We ran r²SCAN+rVV10 on In3HgF3 [P2_1/m] and found that its field gradient Vzz (Hg) is 24.9 ×10²¹ V/m², its field gradient's asymmetry (Hg) is 0.46, its quadrupole coupling size (Hg) is 233 MHz and its highest NQR line (Hg) is 121 MHz. We ran r2SCAN on Ga3Ir4Co [I4/mmm] and found that its field gradient Vzz (Ir) is 3.72 ×10²¹ V/m² and its field gradient's asymmetry (Ir) is 0.53. We ran r²SCAN+rVV10 on Au2Li2RbSb2 [R-3m] and found that its field gradient Vzz (Au) is 23.5 ×10²¹ V/m². We ran r2SCAN on CuPtNiFe [I-4m2] and found that its field gradient Vzz (Pt) is 2.96 ×10²¹ V/m² and its field gradient's asymmetry (Pt) is 0.00. We ran r2SCAN on IrRh4Ta5 [P4/mmm] and found that its field gradient Vzz (Ir) is -0.39 ×10²¹ V/m², its field gradient's asymmetry (Ir) is 0.00, its quadrupole coupling size (Ir) is 7.75 MHz and its highest NQR line (Ir) is 3.88 MHz. We ran r2SCAN on PtRh3B [C2/m] and found that its field gradient Vzz (Pt) is -3.26 ×10²¹ V/m², its field gradient's asymmetry (Pt) is 0.11 and its field gradient's asymmetry (B) is 0.38. We ran r2SCAN on AuPtRhY [Pmmm] and found that its field gradient Vzz (Au) is -13.7 ×10²¹ V/m², its field gradient's asymmetry (Au) is 0.06, its quadrupole coupling size (Au) is 181 MHz and its highest NQR line (Au) is 90.7 MHz. We ran r²SCAN+rVV10 on GaPtBa2 [R3m] and found that its field gradient Vzz (Pt) is 29.4 ×10²¹ V/m² and its field gradient's asymmetry (Pt) is 0.00. When AuNaP2 [C2/c] is calculated with r2SCAN, the field gradient Vzz (Au) is -71.0 ×10²¹ V/m² and the field gradient's asymmetry (Au) is 0.11. When Ir2MnHf [Pmmm] is calculated with r2SCAN, the field gradient Vzz (Hf) is -6.64 ×10²¹ V/m², the field gradient's asymmetry (Hf) is 0.28, the quadrupole coupling size (Hf) is 541 MHz, the highest NQR line (Hf) is 115 MHz and the field gradient's asymmetry (Mn) is 0.12. When InAu2MgBa [I-4m2] is calculated with r2SCAN, the field gradient Vzz (Au) is 18.7 ×10²¹ V/m², the field gradient's asymmetry (Au) is 0.56, the quadrupole coupling size (Au) is 248 MHz and the highest NQR line (Au) is 130 MHz. When IrLaSr2O6 [C2/m] is calculated with r2SCAN, the field gradient Vzz (Ir) is 26.3 ×10²¹ V/m², the field gradient's asymmetry (Ir) is 0.01, the quadrupole coupling size (Ir) is 520 MHz and the highest NQR line (Ir) is 260 MHz. When AuNb3Ta3 [P-1] is calculated with r2SCAN, the field gradient Vzz (Au) is 8.73 ×10²¹ V/m², the field gradient's asymmetry (Au) is 0.64, the quadrupole coupling size (Au) is 115 MHz and the highest NQR line (Au) is 61.5 MHz. We ran r2SCAN on Ca2Cu3AuSn4 [P-4m2] and found that its field gradient Vzz (Au) is -3.13 ×10²¹ V/m² and its field gradient's asymmetry (Au) is 0.00. We ran r2SCAN on Ir2Rh5Ni5 [C2/m] and found that its field gradient Vzz (Ir) is -3.15 ×10²¹ V/m², its field gradient's asymmetry (Ir) is 0.23, its quadrupole coupling size (Ir) is 62.2 MHz and its highest NQR line (Ir) is 31.4 MHz. When AuNdSb [P6_3/mmc] is calculated with r2SCAN, the field gradient Vzz (Au) is -5.24 ×10²¹ V/m², the field gradient's asymmetry (Au) is 0.00, the quadrupole coupling size (Au) is 69.3 MHz and the highest NQR line (Au) is 34.6 MHz.